Ca2Sc2O5 [P4/mmm] | r2SCAN | atomic volume: 13.6 Å^3/atom
SrBi$_{2}$O$_{4}$ [R$\bar{3}$m] | PET-MAD-S 1.6+D3(BJ) (machine-learned potential) | atomic volume: 19.2 Å^3/atom